Computed values

NbAs (I4₁md, tetragonal), freestanding 0.68 nm thick membrane with (112) surface orientation, made, 6-atomic-layer slab with inequivalent surfaces, ordered Cl overlayer adsorbed on the Nb-terminated top at a coverage of 3.2 atoms nm⁻², current in the [1-10] direction at 300 K, from atomic-sphere projections
functional: r2SCAN meta-GGA
remark: magnetic here, unlike the bulk, perhaps spuriously; functionals differ widely on its moments; very sensitive to the Fermi level
relative contribution of atomic layer 6 from the top (arsenic) to the ballistic conductance: 1.7 %

Mo₂N (I4₁/amd, tetragonal), freestanding 1.19 nm thick membrane with (001) surface orientation, made, 18 atomic layers, 300 K, current along the more conductive in-plane <100> axis, by projection on atomic spheres
functional: r2SCAN meta-GGA
relative contribution of atomic layer 1 from the top (molybdenum) to the ballistic conductance: 9.2 %
relative contribution of atomic layer 2 from the top (nitrogen) to the ballistic conductance: 0.8 %
relative contribution of atomic layer 3 from the top (molybdenum) to the ballistic conductance: 8.6 %
relative contribution of atomic layer 4 from the top (molybdenum) to the ballistic conductance: 4.2 %
relative contribution of atomic layer 5 from the top (nitrogen) to the ballistic conductance: 1.0 %
relative contribution of atomic layer 6 from the top (molybdenum) to the ballistic conductance: 8.9 %